Formula; Space group; System; Theory; Remark; Result
diamond cubic Si; Fd-3m; oxygen–sulfur complex (O_{i}–S_{Si}), charge 0, Cs symmetry, atom: the defect's S, with 3 Si and 1 O as neighbours; r2SCAN; -; "Einstein wavenumber ν̃_E in the stiffest direction with the remaining atoms held fixed 360 1/cm; Einstein wavenumber along the intermediate principal axis (all other atoms fixed) 236 1/cm; Einstein wavenumber along the softest principal axis (all other atoms fixed) 208 1/cm"
4H-SiC; P63mc; nitrogen–carbon complex (N_{i}–C_{i}), 4H polytype, charge +1, Cs symmetry, atom: the defect's C, with 2 C and 1 Si as neighbours; r2SCAN; -; "Einstein wavenumber ν̃_E in the stiffest direction with the remaining atoms held fixed 1354 1/cm; Einstein wavenumber along the intermediate principal axis (all other atoms fixed) 1081 1/cm; Einstein wavenumber along the softest principal axis (all other atoms fixed) 496 1/cm"
beta-Si3N4; P63/m; oxygen–vacancy complex (O_{i}–V_{Si}), charge -3, Cs symmetry, atom: the defect's O, with 1 N as neighbours; PBEsol at r2SCAN's lattice; the defect has a further local mode, which wasn't calculated; Einstein wavenumber ν̃_E in the stiffest direction with the remaining atoms held fixed 793 1/cm
low quartz (SiO2); -; potassium–carbon complex (K_{i}–C_{Si}), charge 0, C1 symmetry, atom: the defect's C, with 3 O and 1 K as neighbours; r2SCAN; -; "Einstein wavenumber ν̃_E in the stiffest direction with the remaining atoms held fixed 1077 1/cm; Einstein wavenumber along the intermediate principal axis (all other atoms fixed) 924 1/cm; Einstein wavenumber along the softest principal axis (all other atoms fixed) 753 1/cm"
bixbyite In2O3; -; fluorine dopant on an oxygen site (F_{O}), charge +1, C1 symmetry, atom: the defect's F, with 4 In and 2 O as neighbours; PBEsol at r2SCAN's lattice; -; Einstein wavenumber ν̃_E in the stiffest direction with the remaining atoms held fixed 353 1/cm
molybdenite (MoS2); P63/mmc; hydrogen interstitial (H_{i}), 2H polytype, at the measured lattice, charge +1, C3v symmetry, atom: the defect's H, with 1 S as neighbours; r2SCAN; -; "Einstein wavenumber ν̃_E in the stiffest direction with the remaining atoms held fixed 2420 1/cm; Einstein wavenumber along the intermediate principal axis (all other atoms fixed) 467 1/cm; Einstein wavenumber along the softest principal axis (all other atoms fixed) 447 1/cm"
zinc-blende AlAs; F-43m; interstitial H, charge +1, Cs but nearly C3v symmetry, atom: the defect's H, with 1 As and 1 Al as neighbours; r2SCAN; -; "Einstein wavenumber ν̃_E in the stiffest direction with the remaining atoms held fixed 2130 1/cm; Einstein wavenumber along the intermediate principal axis (all other atoms fixed) 284 1/cm; Einstein wavenumber along the softest principal axis (all other atoms fixed) 277 1/cm"
wurtzite AlN; P63mc; hydrogen–scandium complex (H_{i}–Sc_{Al}), charge +1, Cs symmetry, atom: the defect's H, with 1 N as neighbours; r2SCAN; -; "Einstein wavenumber ν̃_E in the stiffest direction with the remaining atoms held fixed 3167 1/cm; Einstein wavenumber along the intermediate principal axis (all other atoms fixed) 955 1/cm; Einstein wavenumber along the softest principal axis (all other atoms fixed) 927 1/cm"
monoclinic ZrO2; -; oxygen–hydrogen complex (O_{i}–H_{i}), charge +1, at a 3-fold site of O, C1 symmetry, atom: the defect's H, with 1 O and 1 Zr as neighbours; r2SCAN; -; "Einstein wavenumber ν̃_E in the stiffest direction with the remaining atoms held fixed 3457 1/cm; Einstein wavenumber along the intermediate principal axis (all other atoms fixed) 853 1/cm; Einstein wavenumber along the softest principal axis (all other atoms fixed) 764 1/cm"
α-Ge; -; hydrogen–nitrogen complex (H_{i}–N_{Ge}), at the measured lattice, charge 0, C3v symmetry, atom: the defect's N, with 1 H and 3 Ge as neighbours; r2SCAN; -; "Einstein wavenumber ν̃_E in the stiffest direction with the remaining atoms held fixed 803 1/cm; Einstein wavenumber along the intermediate principal axis (all other atoms fixed) 419 1/cm; Einstein wavenumber along the softest principal axis (all other atoms fixed) 418 1/cm"
sinoite (Si2N2O); -; vacancy–oxygen complex (V_{Si}–O_{N}), charge -3, C1 symmetry, atom: the defect's O, with 2 Si as neighbours; RPBE at r2SCAN's lattice; -; Einstein wavenumber ν̃_E in the stiffest direction with the remaining atoms held fixed 1031 1/cm
m-HfO2; -; hydrogen–tungsten complex (H_{i}–W_{Hf}), charge -1, C1 symmetry, atom: the defect's H, with 1 W as neighbours; r2SCAN; -; "Einstein wavenumber ν̃_E in the stiffest direction with the remaining atoms held fixed 2193 1/cm; Einstein wavenumber along the intermediate principal axis (all other atoms fixed) 1202 1/cm; Einstein wavenumber along the softest principal axis (all other atoms fixed) 729 1/cm"
beta-Ga2O3; -; carbon–carbon complex (C_{O}–C_{O}), charge -1, at a 3-fold site of O, Ci but nearly C2h symmetry, atom: one of the defect's two C, with 1 C and 3 Ga as neighbours; r2SCAN; -; "Einstein wavenumber ν̃_E in the stiffest direction with the remaining atoms held fixed 858 1/cm; Einstein wavenumber along the intermediate principal axis (all other atoms fixed) 729 1/cm; Einstein wavenumber along the softest principal axis (all other atoms fixed) 619 1/cm"
wurtzite GaN; P63mc; B on Ga's site next to F on N's site, charge +2, Cs symmetry, atom: the defect's B, with 3 N as neighbours; r2SCAN; -; "Einstein wavenumber ν̃_E in the stiffest direction with the remaining atoms held fixed 812 1/cm; Einstein wavenumber along the intermediate principal axis (all other atoms fixed) 799 1/cm; Einstein wavenumber along the softest principal axis (all other atoms fixed) 661 1/cm"
alpha-Al2O3; R-3c; P on Al's site, charge +2, C3 symmetry, atom: the defect's P, with 6 O as neighbours; PBEsol at r2SCAN's lattice; -; Einstein wavenumber ν̃_E in the stiffest direction with the remaining atoms held fixed 559 1/cm
zinc-blende SiGe; F-43m; S on Si's site, an ordered alloy, charge +2, Td symmetry, atom: the defect's S, with 4 Ge as neighbours; HSE06 at r2SCAN's lattice; -; ω_E (stiffest axis, all other atoms clamped, 64-site cell, 1 k-point) 238 1/cm